Calculated properties

Hg4Cd2Mg2Te3Se5 (#107) by HSE06 (remark: doubtful: it includes the strain energy of another functional's geometry) => MgCdHg2Te4–MgCdHg2Se4 mixing energy (P4mm endmembers as reference) 43.10 meV per atom